DFT results

| Compound | System | Functional | Remark | ²⁷Al Fermi contact coupling A_iso [MHz] | Axial part b of the aluminum-27 hyperfine interaction (A∥ = A_iso + 2b) [MHz] |
|---|---|---|---|---|---|
| sapphire (Al₂O₃) | P-on-O substitution (PO), charge 0, spin 1/2, about C2 symmetry, nucleus: Al with 5 O at 1.79 to 2.14 Å and 1 P at 2.24 Å, 2.24 Å from the atom with the most spin, mean of 2 alike | DFT-HSE06 | the isotropic part lacks core polarization | 58.4 | 6.41 |